First-principles data

| formula | space group | system | theory | remark | result |
|---|---|---|---|---|---|
| amorphous phase of In-Ga-Zn-O with 2:2:1 cation stoichiometry | - | O atom (of a hydroxyl; neighbours Ga at 1.82 Å (which has 4 O), In at 2.13 Å (6 O); H at 1.010 Å; 1.01 Å from the defect) at interstitial H (charge +1; as a hydroxyl; nearest metals Ga at 2.3 Å, Ga at 2.3 Å, Zn at 2.4 Å, Zn at 2.5 Å and In at 2.6 Å) | HSE06 on r2SCAN geometries | such values missed their lab check; a learned potential made the glass; includes a lasting rearrangement of the glass | quadrupole coupling C_Q of ¹⁷O 5.36 MHz; field-gradient asymmetry η 0.38 |
| fragmentation of surface-bound Al(CH3CH(CH2)CH3)F into AlF and CH3CH(CH2)CH3 adsorbates on the aluminum-terminated (110) facet of Al3Ti | - | - | optB88-vdW//rev-vdW-DF2 | the same calculation in rev-vdW-DF2 missed its lab check; the top lies below the separated reactants or products | activation barrier from the adsorbed reactant 0.50 eV |
| TiIr | P4/mmm | r2SCAN structure | LAK + Boltzmann transport with a constant mean free path | the same calculation in r2SCAN missed its lab check; the lattice has imaginary phonons at 295 K in one or more functionals; the mean Hall coefficient's sign depends on the scattering that is assumed | ordinary weak-field Hall coefficient at 295 K (negative if electron-like) (field along a) 0.249 ×10⁻¹⁰ m³/C; ordinary weak-field Hall coefficient at 295 K (negative if electron-like) (field along c) -1.84 ×10⁻¹⁰ m³/C; ordinary weak-field Hall coefficient at 295 K (negative if electron-like) (averaged over directions) -0.449 ×10⁻¹⁰ m³/C |
| amorphous Al2O3 with 7.2 OH per 100 Å² of surface | - | reaction [C2H3O2]* + AlMe3 → Me* + [C2H3O2]AlMe2* (AlMe3 = trimethylaluminium) at a full inhibitor layer of acetic acid (bound by AcOH + OH* → C2H3O2* + H2O; 5.4 per nm²), less one molecule per cell,, lateral cell area 1.11 nm², under 10 Pa of gas | transition-state theory on optB88-vdW//r2SCAN+rVV10 | not checked against measurements; one patch of a glass that a learned potential made; the reference layer relaxed to a lower form; the slab has a lower form; with estimated vibrations | log10 of the rate constant of the reaction from the adsorbed state in s⁻¹ (250 °C) -5.3 |
| O-site vacancy in 1:2 In:Zn amorphous oxide (cation atomic ratio) | - | EF at CBM, ½O2 as reference state, 156-atom structure no. 6 | r2SCAN | a learned potential made the glass; not checked against measurements | lowest formation energy plus long-range migration barrier (charge +2) 3.10 eV |
| interstitial oxygen near the interface between amorphous HfO2 and the underlying amorphous InGaZn4O7 | - | interface 1, depth 1.9 Å into a-HfO2, CN(Hf) = 2 and CN(O) = 1 for charge +2, CN(Hf) = 4 for charge -2 | HSE06 | one site in one model; shallow levels aren't counted | stable charge with the Fermi level at the VBM of amorphous InGaZn4O7 2 e; stable charge with the Fermi level at the CBM of amorphous InGaZn4O7 -2 e |
| Al on Zr's site in a stack of orthorhombic Hf0.5Zr0.5O2 between W(001) electrodes with 6.0 more O per nm² | - | depth 8.1 Å in the orthorhombic Hf0.5Zr0.5O2 film, measured from the electrode's outer plane at interface 1, site with 7 O nearest neighbors, 7.5×10¹³ cm⁻² | LAK | one site in one model | charge state at the electrode's Fermi level -1 e; number of Bader electrons that the electrode gains from the defect -0.38; Bader charge of the Al atom 2.60 e |
| 3C-SiC crystal (F-43m) with 1.5×10²¹ arsenic atoms per cubic centimeter incorporated on 3.12% of its silicon sites | - | periodic dopants in charge state q = 0, undoped lattice parameters from r2SCAN, w/o SOC | TASK on r2SCAN geometries | not checked against measurements | Fermi level above the conduction band edge (undoped host with as many electrons in jellium) 0.691 eV |
| the aqueous cleavage of the Si-C bond of Si(OH)3-CH2SiH3 (a cluster model of SiC or SiCO) by acid hydrolysis with H3O⁺ | - | 1 further explicit water, etchant at 1 mol/L, dissociative path | ωB97M-V/SMD//B3LYP-D4 | this method missed its lab check; no saddle was found, so a constrained structure stands in for it; with so few waters the separated reactants lie too high, so the etchant seems too reactive | Gibbs energy of the second transition state relative to the separated reactants (Si-C breaks, 25 °C) 141.6 kJ/mol; Gibbs energy of the third transition state relative to the separated reactants (Si-O forms, 25 °C) 117.8 kJ/mol |
| initially bare Al(111), after adsorbing 14.5 F per nm² | - | removal of one surface atom as AlF3(g), 0.83 nm² cell | RPBE//r2SCAN+rVV10 | not checked against measurements; a rebuilt layer, which a real surface needn't reach; an upper bound | removal energy (at the easiest site found, with any ligands taken from the surface) 1.19 eV |
| amorphous SiO2 with 4.1 OH per 100 Å² of surface | - | reaction O-[C4H12NSi]* + Hf(MeCp)2Me2 → O-Hf(MeCp)2Me* + [C4H12NSi]Me (Hf(MeCp)2Me2 = dimethylbis(methylcyclopentadienyl)hafnium) at a full inhibitor layer of bis(dimethylamino)dimethylsilane (bound by SiMe2(NMe2)2 + H* → SiC4H12N* + C2H7N; 2.1 per nm²), less one molecule per cell,, lateral cell area 1.45 nm², under 10 Pa of gas | transition-state theory on rev-vdW-DF2//r2SCAN+rVV10 | not checked against measurements; a higher saddle may lie on the way; from a constrained structure, not a true saddle; one patch of a glass that a learned potential made; the reference layer relaxed to a lower form; the slab has a lower form; the true top may be higher; with estimated vibrations | log10 of the rate constant of the reaction from the adsorbed state in s⁻¹ (250 °C) -15.3 |
| gas-phase reaction Ir(iPr-amd)(CO)2 + H2 → IrH(CO)2 + HiPr-amd | - | iPr-amd: N,N'-diisopropylacetamidinato | PBE0-D3(BJ) | - | magnitude of the transition state's imaginary frequency 239 cm-1; H-H distance in the transition state (breaking bond) 0.858 Å; Ir-N distance in the transition state (breaking bond) 2.581 Å; N-H distance in the transition state (forming bond) 1.780 Å; Ir-H distance in the transition state (forming bond) 1.827 Å |
| C at the Cu(001)/TiN(001) coincidence interface | - | solute coverage 1 atom per 0.83 nm², 13:9 coincidence cell, 33.7° rotation, TiN strained 1.5% and 1.5% | RPBE | the same calculation in r2SCAN missed its lab check; an idealized interface, with no sites tried inside the TiN | Rice-Wang change in the work of separation per solute atom (negative if embrittling) (solute on the TiN fracture surface) 0.68 eV |
| the aqueous cleavage of the Si-Ge bond of SiHF2-GeH3 (a cluster model of SiGe) by F⁻ | - | 3 further explicit waters, etchant at 1 mol/L, associative path | r2SCAN-D4/SMD//B3LYP-D4 | this method missed its lab check | Gibbs energy of the reactant complex relative to the separated reactants (25 °C) 39.8 kJ/mol; Gibbs energy of the first intermediate relative to the separated reactants (adduct, 25 °C) -13.9 kJ/mol; Gibbs energy of the second intermediate relative to the separated reactants (adduct, 25 °C) 14.4 kJ/mol; Gibbs energy of the third transition state relative to the separated reactants (Si-Ge breaks, 25 °C) 26.7 kJ/mol; Gibbs energy of the third intermediate relative to the separated reactants (with the bond broken and a new group on the center, 25 °C) 0.4 kJ/mol; Gibbs energy of the product complex relative to the separated reactants (25 °C) -114.2 kJ/mol |
| monoclinic As2Se3 | P21/c, no. 14 | point defect Na_As, 4e site, 3-fold Se coordination, ⟨d⟩ = 2.42 Å | HSE06 | - | distance from the Na atom to its nearest neighbour, Se (charge +2) 2.86 Å; displacement of the Na atom from the lattice site (charge +2) 1.51 Å; distance from the Na atom to its nearest neighbour, Se (charge 0) 2.98 Å; displacement of the Na atom from the lattice site (charge 0) 1.22 Å; distance from the Na atom to its nearest neighbour, Se (charge -2) 2.85 Å; displacement of the Na atom from the lattice site (charge -2) 0.49 Å |
| molybdenite (MoS2) | P63/mmc, no. 194 | point defect Pt_Mo, Δμi = 0 for all elements, relative to the elemental phases | r2SCAN+rVV10 with HSE06 band edges | not checked against measurements | formation energy with Fermi level in mid gap 5.00 eV; most stable charge with Fermi level in mid gap -1 e |
| amorphous InGaZnO4 of low density (4.75 g/cm³) | - | Zn atom (bonded to 4 O at 1.91 to 2.11 Å), defect-free, quenched sample 7 | r2SCAN | such values missed their lab check; a learned potential made the glass | quadrupole coupling C_Q of ⁶⁷Zn 21.0 MHz; field-gradient asymmetry η 0.76 |
| beta-Ga2O3 | - | point defect Li_Ga, minimum-energy configuration at every charge state | HSE06 | the supercell may bias an open shell's anisotropy; not checked against measurements | slope of the formation energy with tensile biaxial strain in the (001) plane (charge -1, Fermi level at the valence band top) -17 meV/%; slope of the formation energy with tensile strain under uniaxial stress along [100] (charge -1, Fermi level at the valence band top) -6 meV/% |
| CeMg2Si2-type BaPd2As2 | - | r²SCAN geometry | LAK | - | ballistic conductance per area (across the (001) plane) 0.259 ×10¹⁵ S/m²; ballistic conductance per area (across the (100) plane) 0.320 ×10¹⁵ S/m²; ballistic conductance per area (across the (110) plane) 0.393 ×10¹⁵ S/m²; ballistic conductance per area (across the (101) plane) 0.325 ×10¹⁵ S/m²; ballistic conductance per area (across the (111) plane) 0.365 ×10¹⁵ S/m² |
| ferroelectric LiNbO3 | R3c | B on Li's site | HSE06 | - | zero phonon line (hole capture at charge +1) 4.29 eV; relaxation energy (hole capture at charge +1) 0.88 eV; mean phonon energy (hole capture at charge +1) 91 meV; lower bound on the Huang Rhys factor (hole capture at charge +1) 9.7; classical barrier to nonradiative capture (hole capture at charge +1) 3.28 eV; emission peak if radiative (hole capture at charge +1) 3.40 eV |
| SiF(NH2)2⁺ + NH2⁻ channel in the electron-impact ion-pair dissociation of gas-phase SiF(NH2)3 | - | - | B2GP-PLYP-D3(BJ)//ωB97X-D3(BJ) | not checked against measurements | thermochemical threshold energy at 0 K 10.49 eV |
| dissociation of adsorbed CH3C(CH2)NC(CH3)NC(CH3)CH3 into adsorbed CH3C(CH2)NC(CH3)NC(CH2)CH3 and an adsorbed H atom on Ni-terminated δ-Ni2Si(100) (axes b < a < c) | - | - | harmonic transition-state theory on RPBE//rev-vdW-DF2 | - | log10 of the forward rate constant in s⁻¹ (200 °C) 8.5; log10 of the forward rate constant in s⁻¹ (300 °C) 9.2; log10 of the forward rate constant in s⁻¹ (400 °C) 9.8; log10 of the backward rate constant in s⁻¹ (300 °C, per site at unit coverages) 6.7; log10 of the reaction probability per collision from the gas (300 °C) -5.7 |
| the aqueous conversion of [In(C4H5O4)(OH)(H2O)4]⁺ (octahedral, singlet, ligand bound by 1 carboxyl O, protonated at carboxyl O) to [In(C4H4O4)(H2O)5]⁺ (octahedral, singlet, ligand bound by 1 carboxyl O) | - | balanced by liquid water; ligand, in any protonation state: succinate | r2SCAN-D4/SMD//B3LYP-D4 with no outer waters | not checked against measurements | standard Gibbs energy change at 25 °C -2.0 kJ/mol |
| dissociative electron attachment to gas-phase ReO3F yielding F⁻ and ReO3 | - | - | ωB97M-V//ωB97X-D3(BJ) | not checked against measurements | thermochemical threshold energy at 0 K 2.01 eV |
| CH3CH2CHC* dissociation to CH3CHCHC* + H* at the (211) surface of rhodium | - | - | harmonic transition-state theory on optB88-vdW//rev-vdW-DF2 | the same calculation in rev-vdW-DF2 missed its lab check on barriers | log10 of the forward rate constant in s⁻¹ (200 °C) 10.9; log10 of the forward rate constant in s⁻¹ (300 °C) 11.1; log10 of the forward rate constant in s⁻¹ (400 °C) 11.4; log10 of the backward rate constant in s⁻¹ (300 °C, per site at unit coverages) 6.8 |
| amorphous phase of In-Ga-Zn-O with 3:1:2 cation stoichiometry | - | H atom (neighbours Zn at 1.65 Å (which has 3 O), Zn at 1.72 Å (4 O); nearest O at 2.67 and 2.70 Å) at interstitial H (charge -1; as H on metal; nearest metals Zn at 1.7 Å, Zn at 1.7 Å, In at 3.0 Å, In at 3.2 Å and Ga at 3.3 Å) | LAK on r2SCAN geometries | such values missed their lab check, which had only other elements; a learned potential made the glass; the structure isn't a minimum in HSE06; usually not the lowest form at this charge; includes a lasting rearrangement of the glass | quadrupole coupling C_Q of ²H 0.071 MHz; field-gradient asymmetry η 0.27 |
| gas-phase reaction SnF4(NHMe2) → SnF4 + HNMe2 | - | - | a collision-limit estimate on ωB97M-V//PBE0-D3(BJ) | not checked against measurements | log10 of an upper bound on the high-pressure rate constant in s⁻¹ (200 °C) 3.0; log10 of an upper bound on the high-pressure rate constant in s⁻¹ (300 °C) 5.7; log10 of an upper bound on the high-pressure rate constant in s⁻¹ (400 °C) 7.5 |
| gaseous ZrH⁻ | - | triplet, anion of: zirconium monohydride | PBE0-D3(BJ)//ωB97X-D3(BJ) | the singlet is spin-contaminated, so the true gap is probably about twice this | electronic energy of the singlet relative to the triplet 0.30 eV |
| zircon-type HfSiO4 | - | point defect Al_Si, charge +1, spin 1, about C2 symmetry, nucleus: Hf with 8 O at 2.05 to 2.29 Å, 2.19 Å from the atom with the most spin, mean of 2 alike | r2SCAN on HSE06 geometries | a lower, rearranged state exists | net spin on the atom (in its Voronoi cell) -0.011 electrons |
| decomposition of CH3NC(CH2)NCH3* to CH3NCNCH3* + CH2* on Si-terminated CoSi2(111) with an overlayer of 16.1 Si atoms nm⁻² | - | slab cell with a surface area of 1.12 nm² | rev-vdW-DF2 | this method missed its lab check on clean surfaces' barriers; the barrier may be too high, as the path starts above the reactants' lowest state; the surface itself rearranges | activation barrier from the adsorbed reactant 1.94 eV; reverse activation barrier from the separately adsorbed products 0.82 eV |
| AlH(CH3)2F + RuF4 → Ru(CH3)F4 + AlH(CH3)F reaction with all species adsorbed on Al-terminated RuAl(100) | - | - | RPBE//rev-vdW-DF2 | this method puts whole depositions too far uphill | reaction energy (each species adsorbed separately) 0.08 eV |
| OH- and NH-terminated β-Si3N4(0001) (6.0 OH/nm², 6.0 NH/nm²) | - | reaction O-H* + Mo(cht)(CO)3 → O-Mo(CO)3(cht·H)* (Mo(cht)(CO)3 = tricarbonyl(cycloheptatriene)molybdenum), in-plane cell area 1.50 nm² | r2SCAN+rVV10 | this method missed its lab check on barriers; the slab has a lower form | activation barrier (from the adsorbed state) 1.29 eV; transition-state energy (relative to the separated reactants) 0.46 eV |